Simulation summary

TaRuCo₂ (space group P4/mmm), +1.2% uniaxial strain along [100]
functional: rSCAN
mean density of states in a window of roughly ±0.2 eV centred on E_F: 0.954 states/eV per atom
Fermi-surface average of v_F: 3.391 10⁵ m/s

ZrRhGa (space group P6₃/mmc)
functional: PBEsol
mean density of states in a window of roughly ±0.2 eV centred on E_F: 0.555 states/eV per atom
Hill shear modulus: 60.26 GPa
Hill-averaged Young's modulus: 161.1 GPa
energy relative to the P6̄2m phase: 54.09 meV atom⁻¹
VRH Poisson's ratio: 0.337
v_L (polycrystal): 5.181 km/s

ZrPtSe₄ (space group P2/m)
functional: rev-vdW-DF2
mean density of states in a window of roughly ±0.2 eV centred on E_F: 0.094 states/eV per atom

Zr₃Mn₂Cu (space group Cmmm)
functional: r2SCAN
mean density of states in a window of roughly ±0.2 eV centred on E_F: 0.795 states/eV per atom

AgAu₂Pb (space group Cmc2₁), -1.5% biaxial strain in the (100) plane
functional: PBEsol
remark: doubtful
mean density of states in a window of roughly ±0.2 eV centred on E_F: 0.386 states/eV per atom
strain energy E_s: 0.927 meV atom⁻¹

SrAuGe2 (space group Cmcm)
functional: LDA (VWN)
mean density of states in a window of roughly ±0.2 eV centred on E_F: 0.391 states/eV per atom

AgCu₈ (space group P3̄1m)
functional: MVS
remark: doubtful: the k-mesh, or the interpolation on it, may be too coarse
mean density of states in a window of roughly ±0.2 eV centred on E_F: 0.246 states/eV per atom

Ca₂WInO₆ (space group Fm3̄m), at 4 GPa
functional: LDA
remark: doubtful: the average over energy may be far from the value at the Fermi level itself, and can even change the other way
mean density of states in a window of roughly ±0.2 eV centred on E_F: 0.701 states/eV per atom

Nb₄W₂CoNi (space group R3̄m), +1% biaxial strain in the (0001) plane
functional: LDA
mean density of states in a window of roughly ±0.2 eV centred on E_F: 0.915 states/eV per atom
spin polarisation near the Fermi level: 13.58 %
largest local spin magnetic moment μ_spin: 0.695 μB
strain energy E_s: 3.379 meV atom⁻¹
mean in-plane normal stress in the tension-positive convention: 3.566 GPa

AlTa₂W₅ (space group Pm)
functional: HSE03
mean density of states in a window of roughly ±0.2 eV centred on E_F: 0.483 states/eV per atom

Mg2Ag3PdAl4 (space group P1), +2.4% uniaxial strain along [100], other dimensions held
functional: r2SCAN
mean density of states in a window of roughly ±0.2 eV centred on E_F: 0.276 states/eV per atom
strain energy E_s: 4.420 meV atom⁻¹
uniaxial normal stress (compression negative): 3.094 GPa

CrCo (space group Pnma)
functional: LDA
mean density of states in a window of roughly ±0.2 eV centred on E_F: 1.175 states/eV per atom

CuNi₂In (space group I4̄m2), on the lattice of PtNi2In
functional: r2SCAN+rVV10
mean density of states in a window of roughly ±0.2 eV centred on E_F: 0.616 states/eV per atom
Fermi-surface average of v_F: 4.748 10⁵ m/s
largest local spin magnetic moment μ_spin: 0.000 μB

Hf₃Ru₂Fe (space group P4/mmm), at 12 GPa
functional: PBEsol
mean density of states in a window of roughly ±0.2 eV centred on E_F: 0.308 states/eV per atom
spin polarisation near the Fermi level: 21.25 %
largest local spin magnetic moment μ_spin: 0.289 μB

Zr₂CrAg (space group P4/mmm), -1% biaxial strain in the (001) plane
functional: vdW-DF3-opt2
mean density of states in a window of roughly ±0.2 eV centred on E_F: 1.035 states/eV per atom
Fermi-surface average of v_F: 3.011 10⁵ m/s

TaW4 (space group I4/m)
functional: vdW-DF-cx
mean density of states in a window of roughly ±0.2 eV centred on E_F: 0.371 states/eV per atom

Pd3Cu2AgIn2 (space group R3m), on the lattice of Pd3Au2AgIn2
functional: PBEsol
mean density of states in a window of roughly ±0.2 eV centred on E_F: 0.391 states/eV per atom

V₃GaC (space group Pm3̄m), on the lattice of Ti3GaC
functional: r2SCAN
mean density of states in a window of roughly ±0.2 eV centred on E_F: 0.727 states/eV per atom
spin polarisation near the Fermi level: 39.46 %
Hill shear modulus: 93.24 GPa
Hill-averaged Young's modulus: 204.9 GPa
elastic stiffness c11: 244.0 GPa
elastic stiffness c12: 5.77 GPa

Fe2Co (space group I4/mmm)
functional: r2SCAN+SOC
mean density of states in a window of roughly ±0.2 eV centred on E_F: 0.381 states/eV per atom
largest local spin magnetic moment μ_spin: 2.807 μB
maximum absolute site-resolved orbital moment m_orb: 0.060 μB

HgGeH₆ (space group Fm3̄m)
functional: WC
mean density of states in a window of roughly ±0.2 eV centred on E_F: 0.125 states/eV per atom

Sr₄CaZn (space group P4/mmm), -3.6% biaxial strain in the (001) plane, other dimensions held
functional: PBEsol
mean density of states in a window of roughly ±0.2 eV centred on E_F: 1.062 states/eV per atom
strain energy E_s: 13.69 meV atom⁻¹
mean in-plane normal stress in the tension-positive convention: -1.605 GPa

RuCo₃Al₄ (space group P4/mmm)
functional: LDA
mean density of states in a window of roughly ±0.2 eV centred on E_F: 0.318 states/eV per atom

NbTi₆Mo (space group P4/mmm), on the lattice of NbW6Mo
functional: r2SCAN
mean density of states in a window of roughly ±0.2 eV centred on E_F: 1.838 states/eV per atom

MnN₂Se₂ (space group P3̄m1), +3% biaxial strain in the (0001) plane
functional: vdW-DF2
mean density of states in a window of roughly ±0.2 eV centred on E_F: 0.196 states/eV per atom
spin polarisation near the Fermi level: -60.29 %
largest local spin magnetic moment μ_spin: 2.961 μB